Calculated properties

formula; symmetry; system; method; remark; result
Al2Ni9Ge; P4/mmm; -; DFT (LDA); doubtful; "electronic density of states near the Fermi level (within about 0.4 eV) 0.796 states/eV per atom; near-E_F spin polarization -19.49 %"
W2Nb5TiC4; Pm; under uniaxial strain of +1.6% in the [001] direction, other dimensions fixed; DFT-PBEsol; -; "electronic density of states near the Fermi level (within about 0.4 eV) 0.436 states/eV per atom; E(ε) − E(0) 4.260 meV/atom; stress along the uniaxial loading direction (positive for tension) 6.989 GPa"
Ca2Si3C; R32; +2.4% strain applied along the [1-100] axis; DFT-PBE; -; "electronic density of states near the Fermi level (within about 0.4 eV) 0.304 states/eV per atom; E(ε) − E(0) 2.514 meV/atom; stress along the uniaxial loading direction (positive for tension) 1.910 GPa"
MnCr2As3; P-3m1; -; DFT-PBE; -; "electronic density of states near the Fermi level (within about 0.4 eV) 0.687 states/eV per atom; near-E_F spin polarization 8.09 %; largest atomic spin magnetic moment 2.516 μB"
Ga3Co; P42/mnm; -1% strain applied along the [001] axis; DFT-PBEsol; doubtful: the average over energy may be far from the value at the Fermi level itself, and can even change the other way; electronic density of states near the Fermi level (within about 0.4 eV) 0.334 states/eV per atom
W3Ta2Ge2Si8; Fmm2; (001) in-plane biaxial strain of +2%; DFT-r2SCAN; -; "electronic density of states near the Fermi level (within about 0.4 eV) 0.240 states/eV per atom; E(ε) − E(0) 15.53 meV/atom; direction-averaged in-plane stress σ_ip (positive for tension) 8.504 GPa"
ordered Ta0.5Nb0.5MoIr2Si2; Pm; (001) in-plane biaxial strain of -1.6%; DFT-PBEsol; -; "electronic density of states near the Fermi level (within about 0.4 eV) 0.527 states/eV per atom; near-E_F spin polarization 1.46 %; largest atomic spin magnetic moment 0.205 μB; E(ε) − E(0) 11.32 meV/atom; direction-averaged in-plane stress σ_ip (positive for tension) -7.766 GPa"
Fe3C (iron carbide); Pnma; -; PW91; -; "electronic density of states near the Fermi level (within about 0.4 eV) 0.958 states/eV per atom; near-E_F spin polarization -5.57 %; largest atomic spin magnetic moment 1.852 μB"
ZrSi5C3Ge3; Pm; external pressure of 16 GPa; revPBE; -; electronic density of states near the Fermi level (within about 0.4 eV) 0.250 states/eV per atom
NbO2 (niobium dioxide); C2/m; (100) in-plane biaxial strain of -1.2%; DFT-r2SCAN; -; "electronic density of states near the Fermi level (within about 0.4 eV) 0.262 states/eV per atom; E(ε) − E(0) 3.468 meV/atom; direction-averaged in-plane stress σ_ip (positive for tension) -3.030 GPa"
stage-1 rubidium graphite; -; +2.4% strain applied along the [010] axis; DFT-r2SCAN; doubtful; "electronic density of states near the Fermi level (within about 0.4 eV) 0.178 states/eV per atom; E(ε) − E(0) 13.09 meV/atom"
V2TiRuO8; Cm; using the HfTiV2O8 cell parameters; DFT-PBE; -; "electronic density of states near the Fermi level (within about 0.4 eV) 0.318 states/eV per atom; near-E_F spin polarization 34.19 %; largest atomic spin magnetic moment 0.432 μB"
Mo3TiS8; P-6m2; -; TPSS; -; electronic density of states near the Fermi level (within about 0.4 eV) 0.127 states/eV per atom
LiNa5Se6; P-62m; +1.6% strain applied along the [001] axis; DFT-PBEsol; -; "electronic density of states near the Fermi level (within about 0.4 eV) 0.285 states/eV per atom; E(ε) − E(0) 0.690 meV/atom; stress along the uniaxial loading direction (positive for tension) 0.574 GPa"
1T'-molybdenum ditelluride; -; -; DFT-PBE; -; electronic density of states near the Fermi level (within about 0.4 eV) 0.366 states/eV per atom
MnW; P4/mmm; -; DFT-PBE; -; "electronic density of states near the Fermi level (within about 0.4 eV) 1.191 states/eV per atom; largest atomic spin magnetic moment 0.794 μB"
VTiO4; C2/c; -; DFT-PBE; -; "electronic density of states near the Fermi level (within about 0.4 eV) 0.358 states/eV per atom; near-E_F spin polarization 86.77 %; largest atomic spin magnetic moment 0.898 μB"
ZrNbP; Pnma; +2.4% biaxial strain in the (001) plane; DFT-PBE; -; electronic density of states near the Fermi level (within about 0.4 eV) 0.441 states/eV per atom
Hf2WTiO8; Pm; -1.6% biaxial strain in the (001) plane; DFT-r2SCAN; -; "electronic density of states near the Fermi level (within about 0.4 eV) 0.263 states/eV per atom; near-E_F spin polarization 61.89 %; largest atomic spin magnetic moment 0.900 μB"
Cd4IrSr; Pmma; (001)-plane biaxial strain: +3%, cell clamped out of plane; DFT-PBEsol; -; "electronic density of states near the Fermi level (within about 0.4 eV) 0.459 states/eV per atom; E(ε) − E(0) 14.71 meV/atom; direction-averaged in-plane stress σ_ip (positive for tension) 3.279 GPa"
V2TaNbO8; Imm2; no spin; DFT-PBEsol; -; electronic density of states near the Fermi level (within about 0.4 eV) 0.567 states/eV per atom
MnAl (manganese aluminum); Pm-3m; -; DFT (LDA); "not the ground state; doubtful"; electronic density of states near the Fermi level (within about 0.4 eV) 1.823 states/eV per atom
GeSi9C4; Cm; +0.5% biaxial strain in the (100) plane; optB88-vdW; -; electronic density of states near the Fermi level (within about 0.4 eV) 0.077 states/eV per atom
TaWMoP3; P-6m2; P-6m2 order with 0% unlike pairs; DFT-r2SCAN; -; "electronic density of states near the Fermi level (within about 0.4 eV) 0.363 states/eV per atom; energy relative to the P3m1 ordering -12.73 meV/atom"